With PBE+D3(BJ), we obtain for a neutral S monovacancy (site 2 of 4) in trigonal MoWS2Se2 [P3m1, No. 156] (36-atom simulation cell) a mean outward relaxation of the nearest neighbours around the defect of 0.007 Å and a maximum host-atom displacement Δr_max of 0.095 Å.
With WC, we obtain for monoclinic PdTiSi2(010) surface [P21/m, No. 11] (film thickness 5.3 Å) a surface energy per unit area of 1.7 J/m².
With DFT (r2SCAN), we obtain for tetragonal W4Nb(110) surface [I4/mmm, No. 139] (film thickness 9.0 Å) a WF of 4.7 eV.
Calculations on monoclinic ordered W0.5Mo0.5Te2 [Cm, No. 8] with PBE+D3(BJ) yield a bulk modulus K of 48 GPa.
Calculations on cubic ordered Mg0.75Cd0.25S [Pm-3m, No. 221] with DFT (PBE) yield a mass per unit volume of 3.468 g/cm^3, an average nearest-neighbor distance of 2.657 Å, an a-axis length of 5.315 Å, a mean Cd–neighbor distance (6 nearest neighbors) of 2.657 Å and a mean Mg–neighbor distance (6 nearest neighbors) of 2.657 Å.
With DFT (PBEsol), we obtain for CsAuIBr2 [Fmmm] (remark: doubtful) an alloy formation enthalpy from the I4/mmm parent compounds CsAuBr3 and CsAuI3 of 1.207 meV/atom.
With DFT (LDA), we obtain for SiGe3 [Cmcm] a ΔE_f of 0.0 eV/atom.
As measured, MgO (Fm-3m) has a mean surface energy of 1 J/m² (298 K). With DFT (PBEsol), we obtain for wurtzite magnesium monoxide(10-10) surface [P63mc, No. 186] (film thickness 8.6 Å) a surface energy per unit area of 1.4 J/m².